Simulation summary

potassium thiocyanate (KSCN) (Pnma) / r2SCAN / E_f -0.5 eV/atom; vs experiment: KSCN (Pbcm): formation enthalpy = -47 kcal/mol (298 K)
Cd4TeSeS2 (I-4) / G0W0 with spin-orbit coupling / computed electronic band gap 1.8 eV
Co-Ga compound Co8Ga (I4/mmm) / r2SCAN / compression modulus 197 GPa
strontium magnesium oxide (SrMg2O3) (Immm), Zn(i) center / r²SCAN, against HSE06's band edges / donor ionization energy 1.77 eV / acceptor level above the VBM 4.30 eV / trap depth of the deepest defect level, relative to the nearest band edge 1.77 eV
barium mercury oxide (Ba3Hg2O) (Cmcm) / r²SCAN+rVV10 / elongation of the Wulff shape 1.09 / Wulff shape flatness 1.03 / surface energy weighted by Wulff facet area fractions 0.52 J/m2 / energy of formation for a particle 5 nanometres in size -1.133 eV/atom / Wulff crystal sphericity 0.96
molybdenum nitride (Mo4N3) (Imm2), (121) facet / PBEsol / surface energy 2.7 J/m2
CrCu3Si8P12 (P1) / r2SCAN / cell volume per atom 18 Å^3/atom
samarium lutetium oxide (SmLuO3) (Pnma) / r2SCAN / compression modulus 161 GPa
hafnium zirconium nitride (HfZrN2) (R-3m), (10-14) facet / r2SCAN (remark: on (10−14), O next to Zr, H to N and Zr) / dissociation barrier of adsorbed H2O (r2SCAN) 0.24 eV / transition-state energy E_TS for dissociative adsorption of H2O (r²SCAN) -0.46 eV
potassium thiotellurite (K2TeS3) (P-3) / r²SCAN+rVV10, without spin-orbit coupling, averaged at 300 K, over all directions / mean hole effective mass m_h* 2.11 mₑ
sillenite Bi12GeO20 / HSEsol / magnetic moment per atom 0.0 μ_B/atom
nickel gallium chromium oxide (NiGaCrO4) (P4122) / r²SCAN+U / cell volume per atom 10 Å^3/atom